First-principles data

Task: estimate the r²SCAN result for Sc2TcAu (space group P4/mmm, No. 123).
Answer: phonon-limited resistivity along the most conductive direction at 300 K 9.74 uOhm cm, maximum-to-minimum directional resistivity ratio 1.81, phonon contribution to the resistivity at 77 K (Ziman formula, r2SCAN meta-GGA) 2.17 uOhm cm, phonon-limited temperature coefficient of resistivity α (r2SCAN, 300 K) 0.364 % per K, τ_Drude (300 K, r2SCAN) 18.6 fs and ħω_p (r²SCAN) 4.35 eV